- amorphous Ga-Zn-O with Ga:Zn = 2:1, metal atom (of those within 4 Å) whose 1s level changes most at an O vacancy (charge +2): HSE06 ΔSCF on r2SCAN geometries (remark: not checked against measurements; a learned potential made the glass; some sites include a lasting rearrangement of the glass) 1-standard-deviation spread of the Zn 2p XPS chemical shift over the 4 sites at which that atom is zinc 0.50 eV
- bare Ru(0001), MoCl5 adsorbed on a full inhibitor layer of bis(dimethylamino)dimethylsilane (bound by SiMe2(NMe2)2 → SiC6H17N2* + ½ H2; 1.9 per nm²), less one molecule per cell,, 1.57 nm² cell, gas at 10 Pa: transition-state theory on rev-vdW-DF2//r2SCAN+rVV10 (remark: not checked against measurements; with estimated vibrations) common logarithm of the fraction of sites occupied by the intact molecule at equilibrium at 400 °C, disregarding reactions 0.0
- MgAl2O4 spinel (Fd-3m), interstitial As: r2SCAN shortest As–O separation, defect charge +5 1.81 Å, shortest As–O separation, defect charge +3 1.84 Å, shortest As–O separation, defect charge +2 1.78 Å, shortest As–O separation, defect charge +1 1.81 Å, shortest As–O separation, defect charge 0 1.77 Å, shortest As–O separation, defect charge -1 1.82 Å
- h-BN on monolayer MoS2, mean line of the regular N atoms inside the h-BN in a stack: PBEsol ΔSCF on HSE06+D3(BJ) geometries (remark: one small model of the interface) core-level N 1s binding energy (from the valence band maximum of monolayer MoS2, calibrated to one measured line) 396.85 eV
- Y-doped tetragonal (P42/nmc) ZrO₂ with Y on 6.25% of cation sites and compensating vacancies on 1.56% of O sites, unstressed, disorder represented by a single Zr₃₀Y₂O₆₃ quasirandom cell: r2SCAN mean optical dielectric constant 5.01
- dissociation of adsorbed BHCl into adsorbed BH and Cl on Mo(110): RPBE//rev-vdW-DF2 ETS − EIS, with the adsorbed reactant as initial state 0.44 eV
- amorphous Si3N4 with 4.3 NH2 and 4.3 NH per nm², carrying the product of N-H* + Ru(C6H6)(chd) → N-Ru(C6H6)(chd·H)*, reaction Ru(C6H6)(chd·H)* + H2 → Ru(chd·H)(H2)* + C6H6 (with the co-reactant's H-H bond parted), at a gas pressure of 10 Pa, in a 1.16 nm² simulation cell: transition-state theory on HSE06-D3(BJ)//r2SCAN+rVV10 (remark: not checked against measurements; a lower path may exist; its edge-sharing tetrahedra may be unusually reactive; one patch of a glass that a learned potential made; the precursor's own reaction is doubtful; the slab has a lower form) log10 of the net turnover frequency in s⁻¹ at 150 °C, neglecting competing reactions -1.8, log10 of the net turnover frequency in s⁻¹ at 250 °C, neglecting competing reactions -0.8, log10 of the net turnover frequency in s⁻¹ at 350 °C, neglecting competing reactions -0.2, log10 of the net turnover frequency in s⁻¹ at 450 °C, neglecting competing reactions 0.3
- amorphous In-Zn-O with In:Zn = 1:1, In atom (neighbours O at 2.06, 2.15, 2.18, 2.23 and 2.26 Å; nearest metal Zn at 3.03 Å; 2.23 Å from the defect) at an O vacancy (charge +1; the missing O was bonded to 2 In and 1 Zn; nearest metals In at 2.0 Å, Zn at 2.1 Å, In at 2.2 Å, In at 3.1 Å and In at 3.3 Å): HSE06 on r2SCAN geometries (remark: a learned potential made the glass; it may ionize in a larger cell; this form is never the stable one in HSE06) integrated s spin density within the atom's PAW sphere 0.007 electrons, atomic p spin population (PAW sphere) 0.006 electrons, d-projected spin population within the atomic PAW sphere 0.004 electrons
- NiGa (Pm-3m), slip by [001] on (100): LDA on r2SCAN geometries (remark: not checked against measurements) unstable stacking energy, atoms relaxed only perpendicular to the fault plane 820 mJ/m²
- gaseous ZrF(OH)⁻, doublet, anion of: fluoro(hydroxo)zirconium: ωB97X-D3(BJ) Hirshfeld partial charge on zirconium -0.30 e, Hirshfeld partial charge on fluorine -0.38 e, net Hirshfeld charge of the hydroxide ligand -0.32 e, unpaired spin population on zirconium from Hirshfeld analysis 1.00, unpaired spin population on fluorine from Hirshfeld analysis 0.00, unpaired spin population on the hydroxyl ligand from Hirshfeld analysis 0.00
- the gas-phase reaction AsH2(iPr) → AsH3 + propene: PBE0-D3(BJ) modulus of the imaginary harmonic frequency of the transition structure 939 cm-1, transition-state C-H bond length (bond being broken) 1.312 Å, transition-state As-C bond length (bond being broken) 2.790 Å, d(As-H) of the forming bond in the transition state 1.831 Å
- amorphous In-Ga-Zn oxide (In:Ga:Zn = 1:1:2), O atom (bonded to 1 In, 1 Ga and 1 Zn; to 1 In, 1 Ga and 2 Zn without the defect; 1.61 Å from the defect) at interstitial H (charge +1; as a hydroxyl; nearest metals Zn at 2.3 Å, Ga at 2.4 Å, Ga at 2.7 Å, Zn at 2.9 Å and Zn at 3.1 Å): LAK on r2SCAN geometries (remark: such values missed their lab check; a learned potential made the glass; includes a lasting rearrangement of the glass) ¹⁷O QCC (C_Q) -3.80 MHz
- O vacancy near the a-HfO₂/monolayer-WSe₂ interface, distance to interface 2 = 5.0 Å, in a-HfO₂, Hf coordination number 3: TASK (remark: one site in one model; one charge is only metastable; the defect moves or rebonds away from this site; a lower structure may be missing; the same calculation in HSE06 missed its lab check) (+2/+1) charge transition level above the VBM of monolayer WSe₂ 2.36 eV, (+2/0) charge transition level above the VBM of monolayer WSe₂ 2.11 eV
- gaseous CoCl2Br, name: bromodichlorocobalt: binary-encounter-Bethe (BEB) theory on Hartree-Fock orbitals with an ωB97M-V threshold (remark: not checked against measurements; Hartree-Fock's electronic state may differ from DFT's) peak total electron-impact ionisation cross-section 12.0 Å², incident electron energy at maximum ionization cross section 72 eV
- bare, unpassivated (1̄11) surface of the monoclinic polymorph of HfO₂, Cl atom (bonded to Si, and to Hf of the surface) of intact adsorbed SiMe3Cl, coverage = 0.76/nm2: r2SCAN+rVV10 (remark: at best metastable, as a reacted form is lower) d(Cl–Si) 2.13 Å, chlorine–hafnium bond distance to the surface 2.95 Å, height along the surface normal, measured from the adsorbate-free slab's topmost heavy atom 1.5 Å
- amorphous InGaZnO4, O atom (bonded to 2 In and 1 Ga at 1.90 to 2.12 Å), defect-free, quenched sample 4: LAK on r2SCAN geometries (remark: such values missed their lab check; a learned potential made the glass) ¹⁷O QCC (C_Q) 4.89 MHz